Computed values

Compound; Space group; Case; Method; Remark; Result
Fe3Pd4Si; I4/mmm; -; HSE06; not the ground state; calculated band gap Eg 0.0 eV
In6TeSe2S3; P3m1; -; r2SCAN+D4; -; directionally averaged hole effective mass (harmonic mean) 0.319 m₀
Mn4GeC2As; P-6m2; -; GGA-PBEsol; -; formation energy per atom -0.1 eV atom⁻¹
Tl4C2SeS5; C2; -; r²SCAN; -; formation energy per atom -0.2 eV atom⁻¹
Ta3Nb3W4Mo4; Cmmm; -; GGA-PBEsol; -; density of states within about 0.4 eV of the Fermi energy 0.622 states/eV per atom
ZrV3; P4/nmm; -; HISS+SOC; doubtful: it relaxed to a cell whose proportions differ from the given one's by over 8%; density of states within about 0.2 eV of the Fermi energy 0.951 states/eV per atom
CdIn2GeBi4; I-42m; -; MACE-MPA-0 (machine-learned potential); -; bulk modulus 32 GPa
Sr2GeS3; C2/c; -; r²SCAN; -; electron band mass 0.71 m₀
Hf3VN; Pm-3m; on the lattice of Hf3TaN; TM; -; net magnetization 0.0 Bohr magnetons per atom
Li2TlAsS4; I-42m; -; LDA; -; electron band mass 0.83 m₀
NbMo2Ge2Si4; Fmm2; -; PET-OMAD-S (machine-learned potential); -; "polycrystalline shear modulus in the Voigt-Reuss-Hill approximation 132.0 GPa; Hill Young's modulus EH 317.2 GPa; ν_VRH 0.202; vL (polycrystal) 7.068 km s⁻¹; transverse sound velocity vt of the polycrystalline aggregate 4.321 km s⁻¹; elastic-constant Debye temperature TD 587.2 K"
TiTaO4; Pnc2; -; GGA-PBEsol; -; net magnetization 0.2 Bohr magnetons per atom